Calculated properties

Calculations on TiCo [P4/mmm] (on the lattice of TiIr) with WC yield a D(E) averaged from about 0.2 eV below to about 0.2 eV above E$_F$ of 1.371 states/eV per atom, a mean carrier speed at the Fermi energy of 2.698 10⁵ m/s and a largest single-site spin moment (m$_{max}$) of 0.000 μ_B.
Calculations on WNb$_2$S$_6$ [P$\bar{6}$m2] (P = 0.5 GPa) with r²SCAN+D3(BJ) yield a change in cell volume of -1.154 %.
With DFT (r2SCAN), we obtain for Zr4PtCu [I422] (-1% biaxial strain in the (100) plane) a cell parameter along the c axis of 5.232 angstrom, a volumetric mass density of 8.844 g cm⁻³, a mean nearest-neighbour distance of 2.753 angstrom, a minimum first-shell distance around Cu of 2.616 angstrom, a maximum first-shell Cu–neighbour separation r$_{max}$ of 2.854 angstrom and an ε$_⊥$ (normal to the (100) plane) of 1.278 %.
With N12-SX, we obtain for C$_6$H$_8$B$_2$O$_4$ [P$\bar{1}$] ((010) in-plane biaxial strain of +2.4%) (remark: doubtful) a hole effective mass m$_h$* harmonically averaged over directions of 1.694 m_e.